First-principles data

1. strontium manganite [C2/m, monoclinic]: r²SCAN+U mean Bader effective charge QB of Sr 1.67 e, mean Bader effective charge QB of Mn 1.90 e, mean Bader effective charge QB of O -1.19 e